Simulation summary

hexagonal OSb3Zr5 (space group P6_3/mcm, hexagonal) by r2SCAN → interband ε2 (0.5 eV) 64, interband ε2 (0.75 eV) 44, interband ε2 (1 eV) 40, interband ε2 (1.25 eV) 34, interband ε2 (1.5 eV) 32, interband ε2 (2 eV) 18
Sc2IrAl8 (space group P4/mmm) by r2SCAN → interband ε2 (3 eV) 16, interband ε2 (5 eV) 12
UPb (space group I41/amd) by r2SCAN → interband ε2 (3 eV) 17, interband ε2 (5 eV) 9.9
cubic AuNi4Pd (space group F-43m, cubic) by r2SCAN → interband ε2 (0.5 eV) 97, interband ε2 (0.75 eV) 46, interband ε2 (1 eV) 38, interband ε2 (1.25 eV) 34, interband ε2 (1.5 eV) 25, interband ε2 (2 eV) 21
hexagonal In6Sb2Zn (space group P-62m, hexagonal) by r²SCAN+rVV10 → interband ε2 (0.5 eV) 106, interband ε2 (0.75 eV) 99, interband ε2 (1 eV) 75, interband ε2 (1.25 eV) 60, interband ε2 (1.5 eV) 57, interband ε2 (2 eV) 35
orthorhombic BCo (space group Pnma, orthorhombic) by r2SCAN → interband ε2 (3 eV) 10, interband ε2 (5 eV) 10
orthorhombic Cu2RhSc6 (space group Immm, orthorhombic) by r2SCAN → interband ε2 (0.5 eV) 56, interband ε2 (0.75 eV) 45, interband ε2 (1 eV) 35, interband ε2 (1.25 eV) 29, interband ε2 (1.5 eV) 28, interband ε2 (2 eV) 21
trigonal Pt3Sc2Sn (space group P-3m1, trigonal) by r2SCAN → interband ε2 (3 eV) 8.5, interband ε2 (5 eV) 13
Ti2Ni4Al3 (space group P-3m1) by r2SCAN → interband ε2 (3 eV) 24, interband ε2 (5 eV) 7.9
orthorhombic AuCaCuSr (space group Amm2, orthorhombic) by r2SCAN → interband ε2 (3 eV) 5.4, interband ε2 (5 eV) 3.3
rhombohedral AuPd8Sr3 (space group R-3m, rhombohedral) by r2SCAN → interband ε2 (0.5 eV) 30, interband ε2 (0.75 eV) 36, interband ε2 (1 eV) 38, interband ε2 (1.25 eV) 36, interband ε2 (1.5 eV) 25, interband ε2 (2 eV) 19
monoclinic LaMg11Ni (space group C2/m, monoclinic) by r2SCAN → interband ε2 (0.5 eV) 115, interband ε2 (0.75 eV) 60, interband ε2 (1 eV) 43, interband ε2 (1.25 eV) 39, interband ε2 (1.5 eV) 35, interband ε2 (2 eV) 19
orthorhombic Mg2PtZn (space group Pmmn, orthorhombic) by r2SCAN → interband ε2 (0.5 eV) 41, interband ε2 (0.75 eV) 35, interband ε2 (1 eV) 32, interband ε2 (1.25 eV) 30, interband ε2 (1.5 eV) 27, interband ε2 (2 eV) 16
orthorhombic In2LaZn (space group Cmcm, orthorhombic) by r2SCAN → interband ε2 (0.5 eV) 50, interband ε2 (0.75 eV) 47, interband ε2 (1 eV) 40, interband ε2 (1.25 eV) 35, interband ε2 (1.5 eV) 36, interband ε2 (2 eV) 26
monoclinic As2BiSeY4 (space group P2/m, monoclinic) by r²SCAN+rVV10 → interband ε2 (3 eV) 9.9, interband ε2 (5 eV) 9.2
La4RhIn3 (space group P4/mmm) by r2SCAN → interband ε2 (0.5 eV) 64, interband ε2 (0.75 eV) 50, interband ε2 (1 eV) 34, interband ε2 (1.25 eV) 25, interband ε2 (1.5 eV) 23, interband ε2 (2 eV) 22